DFT results

RuSi in Pm-3m, #221, Co dissolved, Δμ_i ≤ 0 and vacancy E_f ≥ 0 as the only bounds on the rich limits, no limits from other compounds | PBEsol on r²SCAN geometries (remark: the same calculation in r2SCAN missed its lab check; a structure wasn't relaxed in its final electronic state; may not be converged with the cell's size; this route is in doubt) | activation energy for Si-vacancy-mediated diffusion at equilibrium under Ru-rich conditions, referenced to the most stable site 3.51 eV | equilibrium E_a for Si-vacancy-assisted diffusion from the ground-state site, Si-rich 6.27 eV